Calculations on an oxygen vacancy defect neighboring a scandium substitutional on hafnium (v_{O}–Sc_{Hf}) in m-hafnium oxide (4-fold Hf-coordinated O site, mean distance 2.20 Å, total magnetic moment 0 μB for q = -1 and 1 μB for q = -2) with HISS (remark: the pair isn't bound at some charges; such values missed their lab check) yield a vertical photoionization energy for electron emission from charge state -2 of 1.07 eV.